Computed values

LDA gives a sheet of Cu2MoBr6 (space group R-3) (2 layers) a N(E) within ~0.2 eV of EF of 0.527 states/eV per atom, a spin polarisation near the Fermi level of 99.54 % and a largest local spin magnetic moment μ_spin of 1.664 μB.
HISS gives the (101) face of tetragonal ZnW₄Ta₅ (space group P4/mmm) (9.5 Å thick film) a N(E) within ~0.2 eV of EF of 0.409 states/eV per atom.
r2SCAN+rVV10 gives tetragonal AlCo₂Ir (space group P4/mmm) a N(E) within ~0.2 eV of EF of 1.098 states/eV per atom and an average electron speed at the Fermi level of 2.763 10⁵ m/s.
r2SCAN gives the (110) face of cubic SnNi₂Zr (space group Fm3̄m) (6.6 Å thick film) a N(E) within ~0.2 eV of EF of 0.792 states/eV per atom.
LDA gives the (001) face of monoclinic AuO (space group C2/c) (10.2 Å thick film) a N(E) within ~0.2 eV of EF of 0.736 states/eV per atom.
r2SCAN+rVV10 gives monoclinic ReMoS₂Se₂ (space group Pm) a N(E) within ~0.2 eV of EF of 0.482 states/eV per atom.
r2SCAN gives the (110) face of cubic AlZnRhIr (space group F4̄3m) (4.2 Å thick film) a N(E) within ~0.2 eV of EF of 0.741 states/eV per atom.
r2SCAN predicts that Hf3Ir3GaGe2 (space group P-62m) has a N(E) within ~0.2 eV of EF of 0.344 states/eV per atom.
TASK predicts that a sheet of ZrTiSe2Te2 (space group P2/m) (2 layers) has a N(E) within ~0.2 eV of EF of 0.156 states/eV per atom.
HSE06 gives orthorhombic MnWTa₂ (space group Pmma) a N(E) within ~0.2 eV of EF of 0.473 states/eV per atom.
vdW-DF2 gives a (101) film of Pd₄Si (approximately 9 Å thick) a N(E) within ~0.2 eV of EF of 0.424 states/eV per atom.
optB86b-vdW predicts that the (0001) face of hexagonal Ga₂Mg (space group P6₃/mmc) (3.4 Å thick film) has a N(E) within ~0.2 eV of EF of 1.349 states/eV per atom.
TM predicts that a sheet of TaSeTe (space group P3m1) (4 layers) has a N(E) within ~0.2 eV of EF of 0.645 states/eV per atom.
r2SCAN predicts that Ti2Sn (space group Cmcm) has a N(E) within ~0.2 eV of EF of 1.102 states/eV per atom.
rev-vdW-DF2 predicts that the (110) face of cubic AlAgPdHf (space group F4̄3m) (9.1 Å thick film) has a N(E) within ~0.2 eV of EF of 0.602 states/eV per atom.
vdW-DF2 predicts that a (100) film of MoTa₄ (slab thickness ca. 11 Å, Miller indices {210} in the underlying cubic lattice, Nb substitution at the outermost Ta positions) has a N(E) within ~0.2 eV of EF of 1.068 states/eV per atom.
r2SCAN gives the (010) surface of La3Ni4Ga2 (space group C2/m) (4.2 Å film) a N(E) within ~0.2 eV of EF of 0.726 states/eV per atom.
HISS predicts that the (001) face of monoclinic Al₃Pt₂Sr₂ (space group C2/m) (6.5 Å thick film) (remark: doubtful) has a N(E) within ~0.2 eV of EF of 0.517 states/eV per atom.
HSE06 predicts that the (100) face of tetragonal IrLaGe₂Si (space group I4mm) (8.8 Å thick film) has a N(E) within ~0.2 eV of EF of 0.426 states/eV per atom.
r2SCAN predicts that the (100) face of monoclinic InIr (space group C2/m) (6.5 Å thick film) (remark: doubtful: the cells may differ in a second way, such as a distortion that only some of them made, so their differences needn't come from the stated change) has a N(E) within ~0.2 eV of EF of 0.572 states/eV per atom.
r2SCAN+rVV10 gives the (101̄0) face of NiAs-type aluminum monophosphide (space group P6₃/mmc) (18.6 Å thick film) a N(E) within ~0.2 eV of EF of 0.150 states/eV per atom.
SOGGA gives Pd2AuCu3 (space group P4/mmm) a N(E) within ~0.2 eV of EF of 0.289 states/eV per atom.
LDA gives the (010) face of orthorhombic Au₄Ba₃ (space group Immm) (11.7 Å thick film) a N(E) within ~0.2 eV of EF of 0.495 states/eV per atom.
HSE06 predicts that a (110) film of Ta3MnRu2 (about 9 Å thick, with V for the outermost Mn) has a N(E) within ~0.2 eV of EF of 0.501 states/eV per atom, a spin polarisation near the Fermi level of -17.52 % and a largest local spin magnetic moment μ_spin of 1.947 μB.
LDA predicts that tetragonal CoNbTi₂ (space group P4/mmm) has a N(E) within ~0.2 eV of EF of 1.075 states/eV per atom and an average electron speed at the Fermi level of 2.753 10⁵ m/s.
PBEsol gives the (112̄0) face of trigonal CoPtGe (space group P3m1) (8.1 Å thick film) a N(E) within ~0.2 eV of EF of 0.971 states/eV per atom, a spin polarisation near the Fermi level of -46.52 % and a largest local spin magnetic moment μ_spin of 1.584 μB.
LDA predicts that the (11-20) surface of LaIrZn (space group P-6m2) (10.8 Å film) has a N(E) within ~0.2 eV of EF of 0.487 states/eV per atom.
r2SCAN predicts that a (100) film of Ag₈Au₃ (slab thickness ca. 9 Å, Miller indices {510} in the underlying cubic lattice, Cu substitution at the outermost Ag positions) has a N(E) within ~0.2 eV of EF of 0.256 states/eV per atom.
r2SCAN gives the (010) face of orthorhombic tungsten diarsenide (WAs₂) (space group Cmc2₁) (5.9 Å thick film) a N(E) within ~0.2 eV of EF of 0.683 states/eV per atom.
HSE06 predicts that the (110) face of cubic HgYb (space group Pm3̄m) (13.0 Å thick film) (remark: doubtful) has a N(E) within ~0.2 eV of EF of 0.482 states/eV per atom.
PBEsol predicts that the (101̄0) face of rhombohedral TaYN₂ (space group R3̄m) (3.7 Å thick film) (remark: doubtful) has a N(E) within ~0.2 eV of EF of 0.342 states/eV per atom.
PBEsol gives the (112̄0) face of hexagonal BiGa₄In (space group P6/mmm) (4.7 Å thick film) (remark: doubtful) a N(E) within ~0.2 eV of EF of 0.428 states/eV per atom.